Computed values

crystal & space group & functional & remark & ΔH$_{mix}$ relative to IrS$_{2}$ (Pa-3) and RuS$_{2}$ (Pa-3) [meV/atom] \\
\hline
Ir$_{3}$RuS$_{8}$ & #148 & HSE06 & doubtful: it includes the strain energy of another functional's geometry & 23.00 \\